First-principles data

Q: What does PBE0-D3(BJ) give for the gas-phase reaction MoO2(OEt)2 → MoO2(OEt) + OEt?
A: The Mo-O distance to the leaving ligand in the reactant is 1.857 Å, the total Wiberg-Mayer bond order to the leaving ligand is 0.87, the relaxed force constant of the bond that breaks is 407 N/m, the Bader charge on the leaving ligand in the reactant is -0.50 e and the electronic dissociation energy to unrelaxed fragments is 431 kJ/mol.